Simulation summary

amorphous SiO2 surface with 4.1 OH nm⁻², etch step (*O)2Si(OH)2 + HF(g) → (*O)2SiF(OH) + H2O(g) (HF replacing OH), reactant-state bonds at one Si centre: r(Si–O) = 1.60/1.63/1.64/1.64 Å, cell area = 1.45 nm² by r2SCAN+rVV10 (remark: one patch of a glass that a learned potential made; one site of one small amorphous model; the surface is metastable, as it has a lower form) => equilibrium length of the newly formed Si-F bond in the optimized product structure 1.58 Å
Si(100)-(2×1), with one H on each dimer atom, etch step (*O)(*Si)(*SiH)SiF + HF(g) → (*O)(*SiH)SiF2 + *SiH (HF breaking the Si-Si back bond; O inserted in one of its back bonds), 1.18 nm² cell by r2SCAN+rVV10 => equilibrium length of the newly formed Si-F bond in the optimized product structure 1.59 Å, equilibrium length of the newly formed Si-H bond in the optimized product structure 1.47 Å